First-principles data

When intermetallic MgTaRu2 in Fm-3m is calculated with PBEsol+DMFT, the largest persistent d-electron local moment in the paramagnet is 0.044 μ_B, the maximum equal-time d-shell moment is 1.416 μ_B and the effective mass enhancement is 1.092. We ran PBEsol+DMFT on intermetallic MnRu in Pm-3m and found that its largest persistent d-electron local moment in the paramagnet is 3.001 μ_B and its maximum equal-time d-shell moment is 3.307 μ_B.